Calculated properties

orthorhombic bismuth iron oxide / HSE06 (remark: not the ground state) / largest local spin magnetic moment μ_spin 4.241 μ_B [experiment: BiFeO3 (perovskite, R3c): ordered moment 3.7 μB (for Fe, neutron diffraction)]
Zr5TaRu8Ga2 (P2/m, #10), +2.4% biaxial strain parallel to (100) / HISS / computed electronic band gap 0.0 eV
BaPd2S4 (P2_1/m, #11), +0.8% biaxial strain parallel to (001) / r²SCAN / unit cell dimension a 6.805 Å / unit cell dimension b 6.871 Å / unit cell dimension c 7.191 Å / ρ 5.028 g cm⁻³ / average nearest-neighbour interatomic distance 2.383 Å / shortest Pd–X distance (X in the first shell) 2.334 Å
Sn3TiTeSe7 (Cm, #8) / r2SCAN+D3(BJ) / density of states within about 0.4 eV of the Fermi energy 0.290 states/eV per atom
ZrSn3S7Te (P3m1, #156), uniaxial strain ε = -0.8% along [1-100] / rev-vdW-DF2 / density of states within about 0.4 eV of the Fermi energy 0.220 states/eV per atom / strain-induced change in total energy 0.430 meV per atom / uniaxial stress (tension positive) -0.737 GPa
InGaPAs (Pmm2, #25), +0.8% biaxial strain parallel to (001) / HSE06 / volume per atom 24 Å³/atom
Cr2TaNbC4 (P2/m) / PET-OMat-S (machine-learned potential) / volume per atom 10 Å³/atom
Fe7Si (I4/mmm, #139) / r²SCAN (remark: doubtful) / bulk modulus B0 169 GPa
Sc2BC2 (I4/mmm, #139), -0.75% biaxial strain parallel to (001) / PBEsol (remark: without LO-TO splitting) / top zone-centre optical mode 1320 cm-1
CoNi3Ge2 (P4mm, #99) / LDA / density of states within about 0.2 eV of the Fermi energy 0.662 states/eV per atom
Pb6Si3C (I-4m2, #119) / r²SCAN / E_f 0.5 eV per atom
La2NiVO6 (R-3, #148) / r2SCAN+rVV10 (remark: not the ground state) / net magnetic moment μ 0.3 Bohr magnetons per atom
CaYPt2Ga (Imm2) / MACE-MPA-0 (machine-learned potential) / bulk modulus B0 91 GPa
CuNiSbS3 (P2_12_12_1, #19), -1% biaxial strain parallel to (001) / HSE06 / computed direct band gap 1.382 eV
AgInTeS (I2_12_12_1, #24) / PET-MAD-S 1.6+D3(BJ) (machine-learned potential) / volume per atom 28 Å³/atom
CuZnGa2 (Cmcm, #63), -3% biaxial strain parallel to (010) / HSE12+SOC / volume per atom 15 Å³/atom
AgHgInTe3 (Cm, #8) / MACE-MPA-0 (machine-learned potential) / softest optical mode frequency at q = 0 (negative if unstable) 26.87 cm-1
anti-Ruddlesden–Popper Ca4Bi2O / PBEsol / volume per atom 26 Å³/atom
Nb6Au7 (R-3m, #166) / PBEsol / E_f 0.1 eV per atom
SrTl2P2 (P6_3/mmc, #194) / PBEsol / volume per atom 27 Å³/atom
InGa3PSb3 (Amm2, #38), ε_biax = +3% in the (100) plane, all other strains zero / PBEsol (remark: doubtful) / k (589 nm) 1.696
Co2TaAl (P4/mmm, #123) / r²SCAN / C13 154.9 GPa / C33 345.5 GPa / C44 124.7 GPa / ν (Hill average) 0.295 / polycrystalline longitudinal sound velocity 5.760 km/s / polycrystalline transverse sound velocity 3.108 km/s
Zr2Ti2Fe2As3 (Imm2, #44) / r2SCAN+rVV10 (remark: doubtful: it includes the strain energy of another functional's geometry) / total energy with respect to the Amm2-ordered phase -84.00 meV per atom
MgHg3Te4 (P-4m2, #115) / PET-OMat-S (machine-learned potential) / bulk modulus B0 33 GPa